DFT results

An O atom (bonded to 1 Ga and 3 Zn; 3.88 Å from the defect) at interstitial H (charge -1; as a hydroxyl; nearest metals Zn at 2.3 Å, Zn at 2.4 Å, Zn at 2.5 Å, Ga at 2.5 Å and Zn at 2.7 Å) in gallium zinc oxide (amorphous, 1 Ga per 5 Zn) was studied in DFT-r2SCAN (remark: not checked against measurements; a learned potential made the glass; metals trap two of the electrons, and in HSE06 such forms are almost never as stable as charge +1; includes a lasting rearrangement of the glass; without the cell's charged background, about 0.2 eV higher per unit of positive charge; with the core hole its sign may differ), where its initial-state ΔBE(O 1s) vs. the O mean in the defect-free film equals 0.03 eV and its initial-state O 1s core-level binding energy shift relative to the same atom in the defect-free structure equals -0.08 eV.
Within DFT-r2SCAN, an O atom (of a hydroxyl; neighbours In at 2.12 Å (which has 6 O), In at 2.17 Å (6 O), In at 2.34 Å (6 O); H at 0.998 Å; 1.0 Å from the defect) at interstitial H (charge +1; as a hydroxyl; nearest metals In at 2.4 Å, In at 2.4 Å, In at 2.7 Å, Ga at 2.7 Å and Ga at 2.9 Å) in amorphous In-Ga oxide (In:Ga = 2:1) (remark: not checked against measurements; a learned potential made the glass; without the cell's charged background, about 0.2 eV higher per unit of positive charge; with the core hole its sign may differ) is found to have an initial-state ΔBE(O 1s) vs. the O mean in the defect-free film of 0.91 eV and an initial-state O 1s core-level binding energy shift relative to the same atom in the defect-free structure of 1.21 eV.
An O atom (bonded to 2 In and 2 Zn; 3.70 Å from the defect) at interstitial H (charge +1; as a hydroxyl; nearest metals Zn at 2.4 Å, Zn at 2.5 Å, In at 2.6 Å, Zn at 2.6 Å and Zn at 3.0 Å) in indium zinc oxide (amorphous, 2 In per 1 Zn) was studied in DFT-r2SCAN (remark: not checked against measurements; a learned potential made the glass; without the cell's charged background, about 0.2 eV higher per unit of positive charge; with the core hole its sign may differ), where its initial-state ΔBE(O 1s) vs. the O mean in the defect-free film equals 0.38 eV and its initial-state O 1s core-level binding energy shift relative to the same atom in the defect-free structure equals 0.27 eV.
Within DFT-r2SCAN, an O atom (bonded to 1 In and 2 Ga; 2.91 Å from the defect) at an O vacancy holding one H (charge +1; as H on metal; the missing O was bonded to 1 In, 1 Ga and 1 Zn; nearest metals Ga at 1.9 Å, Zn at 1.9 Å, In at 2.2 Å, Ga at 3.5 Å and Ga at 3.5 Å) in a-InGaZnO4 (cooling rate 3 K/ps) (remark: not checked against measurements; a learned potential made the glass; without the cell's charged background, about 0.2 eV higher per unit of positive charge; with the core hole its sign may differ) is found to have an initial-state ΔBE(O 1s) vs. the O mean in the defect-free film of 0.60 eV and an initial-state O 1s core-level binding energy shift relative to the same atom in the defect-free structure of 0.14 eV.
An O atom (bonded to 3 In and 1 Zn; 3.85 Å from the defect) at an O vacancy holding one H (charge +1; as H on metal; the missing O was bonded to 2 Ga and 1 Zn; nearest metals Ga at 1.8 Å, Zn at 1.9 Å, Ga at 2.8 Å, Ga at 3.2 Å and In at 3.5 Å) in a-In–Ga–Zn–O with cation ratio In:Ga:Zn = 10:1:1 was studied in DFT-r2SCAN (remark: not checked against measurements; a learned potential made the glass; without the cell's charged background, about 0.2 eV higher per unit of positive charge; with the core hole its sign may differ), where its initial-state ΔBE(O 1s) vs. the O mean in the defect-free film equals -0.03 eV and its initial-state O 1s core-level binding energy shift relative to the same atom in the defect-free structure equals -0.13 eV.
An O atom (bonded to 1 In, 1 Ga and 2 Zn; 3.53 Å from the defect) at an O vacancy holding two H (charge 0; as two H on metals; the missing O was bonded to 4 Zn; nearest metals Zn at 1.9 Å, Zn at 1.9 Å, Zn at 1.9 Å, Zn at 2.2 Å and Ga at 3.5 Å) in a-In–Ga–Zn–O with cation ratio In:Ga:Zn = 5:1:6 was studied in DFT-r2SCAN (remark: not checked against measurements; a learned potential made the glass; with the core hole its sign may differ), where its initial-state ΔBE(O 1s) vs. the O mean in the defect-free film equals 0.55 eV and its initial-state O 1s core-level binding energy shift relative to the same atom in the defect-free structure equals 0.05 eV.
An O atom (bonded to 3 Ga and 1 Zn; to 2 Ga and 1 Zn without the defect; 3.21 Å from the defect) at interstitial H (charge +1; as a hydroxyl; nearest metals Ga at 2.3 Å, Ga at 2.4 Å, Ga at 2.7 Å, Ga at 3.0 Å and Ga at 3.0 Å) in a-In–Ga–Zn–O with cation ratio In:Ga:Zn = 1:4:1 was studied in DFT-r2SCAN (remark: not checked against measurements; a learned potential made the glass; without the cell's charged background, about 0.2 eV higher per unit of positive charge; with the core hole its sign may differ), where its initial-state ΔBE(O 1s) vs. the O mean in the defect-free film equals -0.01 eV and its initial-state O 1s core-level binding energy shift relative to the same atom in the defect-free structure equals 0.65 eV.
Within DFT-r2SCAN, an O atom (bonded to 3 Ga; 3.41 Å from the defect) at interstitial H (charge +1; as a hydroxyl; nearest metals Ga at 2.3 Å, Ga at 2.4 Å, Ga at 2.4 Å, Ga at 2.5 Å and Ga at 2.9 Å) in amorphous Ga2O3 (remark: not checked against measurements; a learned potential made the glass; without the cell's charged background, about 0.2 eV higher per unit of positive charge; with the core hole its sign may differ) is found to have an initial-state ΔBE(O 1s) vs. the O mean in the defect-free film of 0.33 eV and an initial-state O 1s core-level binding energy shift relative to the same atom in the defect-free structure of 0.15 eV.